{"compound": "δ-tungsten mononitride", "space_group": "P-6m2", "system": "P incorporated on the N sublattice (PN), 1 out of 18", "method": "GGA-PBEsol", "DOS near EF (about ±0.4 eV) [states/eV per atom]": 0.489}